{"formula": "YZr3N4", "sg": "Pm-3m", "case": "(100) surface", "xc": "r2SCAN", "remark": "on the ZrN side of (100), with the saddle 0.61 eV below the gas", "barrier to splitting gaseous H2O in r2SCAN [eV]": 0.00}
{"formula": "Sc3InO6", "sg": "R3", "xc": "HSE06", "calculated band gap [eV]": 5.66}
{"formula": "orthorhombic LaFeO3", "sg": "Pnma", "xc": "r2SCANh", "calculated least direct gap [eV]": 3.11, "calculated band gap with spin-orbit coupling [eV]": 3.11, "density [g/cm³]": 6.67, "energy above competing phases [meV/atom]": -78, "lab value": "density = 6.705 g/cm³ (orthorhombic perovskite, Pbnm, powder, XRD Rietveld refinement)"}
{"formula": "Rh4GeAs3", "sg": "Pm", "xc": "r2SCAN", "magnetic moment [μB/atom]": 0.00}
{"formula": "Sc10Ge3Sb3", "sg": "Amm2", "xc": "r2SCAN+rVV10", "mean surface energy of the equilibrium shape [J/m²]": 1.43, "share of the equilibrium shape on its main form of face [%]": 20, "flatness of the equilibrium shape": 1.161, "elongation of the equilibrium shape": 1.06, "sphericity of the equilibrium shape": 0.96, "formation energy of a 5 nm particle [eV per atom]": -0.712}
{"formula": "Ti63Ga", "sg": "Fmm2", "xc": "r2SCAN", "shear modulus [GPa]": 52, "Young's modulus [GPa]": 136}
{"formula": "Pb15MgTe16", "sg": "Im-3m", "xc": "HSEsol", "formation energy [eV/atom]": -0.47}
{"formula": "AgCdVO4 (110)", "sg": "Pnma", "xc": "r2SCAN", "surface energy [J/m2]": 0.68}
{"formula": "HoTiTaO6", "sg": "P21/c", "xc": "r2SCAN", "formation energy [eV/atom]": -3.51}
{"formula": "LaMg5Ir2", "sg": "Immm", "xc": "r2SCAN", "bulk modulus [GPa]": 68}
{"formula": "Ba3Cd9In2", "sg": "Immm", "xc": "r2SCAN", "shear modulus [GPa]": 14, "Young's modulus [GPa]": 38}
{"formula": "Sc5Te2", "sg": "C2/m", "xc": "r2SCAN+rVV10", "mean surface energy of the equilibrium shape [J/m²]": 1.038, "share of the equilibrium shape on its main form of face [%]": 18, "flatness of the equilibrium shape": 1.11, "elongation of the equilibrium shape": 1, "sphericity of the equilibrium shape": 0.94, "formation energy of a 5 nm particle [eV per atom]": -0.544}
{"formula": "La4CoBi2 (001)", "sg": "I4/mmm", "xc": "r2SCAN", "remark": "on (001), next to La", "energy of NH3's fragments side by side in r2SCAN [eV]": -0.07}
{"formula": "Ga3AlP4", "sg": "I-42m", "case": "interstitial H", "xc": "the study of a defect (r2SCAN, against HSE06's band edges)", "defect's formation energy in mid-gap, under the growth that favours it [eV]": 2.19}
{"formula": "HgCd3Se4", "sg": "P-4m2", "xc": "r2SCAN+rVV10", "elongation of the equilibrium shape": 1, "flatness of the equilibrium shape": 1.69, "share of the equilibrium shape on its main form of face [%]": 38, "mean surface energy of the equilibrium shape [J/m²]": 0.363, "formation energy of a 5 nm particle [eV per atom]": -0.509, "sphericity of the equilibrium shape": 0.85}
{"formula": "Sc6Sb5Te", "sg": "C2/m", "case": "interstitial S", "xc": "r2SCAN+rVV10", "remark": "with the framework broken", "binding energy of one added S atom [eV]": -0.88}